## (010) monoclinic InAl3As3Sb surface (space group Cm), film thickness 8.3 Å
mBEEF results
remark: doubtful: it includes the strain energy of another functional's geometry
surface formation energy: 0.66 J/m2

## trigonal Li2BaSrSb2 (space group P-3m1), neutral antisite Sr on the Ba sublattice (Sr_Ba), 24 atoms per supercell, pure elements as reference
PBEsol results
formation energy E_f: 0.12 eV

## cubic TiRh3 (space group Pm-3m), Re replacing Ti (Re_Ti), doped with 25% rhenium
r²SCAN results
density of states within about 0.4 eV of the Fermi energy: 0.635 states/eV per atom

## LaCu3Ge2 (space group P63/mmc)
r²SCAN results
mean atomic volume: 17.3 Å^3/atom

## trigonal Mg3Pd4In2 (space group P-3m1), neutral antisite Pd on the In sublattice (Pd_In), 36 atoms per supercell, pure elements as reference
PET-OMat-S (machine-learned potential) results
formation energy E_f: 0.33 eV

## trigonal MgZn5Se4Te2 (space group P31m)
PBEsol results
harmonic mean of the directional hole effective masses: 0.265 m_e
G_H: 23.30 GPa
isotropic Young's modulus in the Voigt–Reuss–Hill (VRH) scheme: 61.39 GPa
elastic tensor component C11: 89.44 GPa
elastic tensor component C12: 43.17 GPa

## (10-10) rhombohedral Mg3Y4Bi surface (space group R-3m), film thickness 7.7 Å
r²SCAN+SOC results
calculated electronic band gap: 0.00 eV

## tetragonal Ag15In4Bi (space group P4/mmm), neutral In vacancy defect (Vac_In) (site 2 of 2), 40 atoms per supercell, pure elements as reference
r²SCAN results
formation energy E_f: 0.84 eV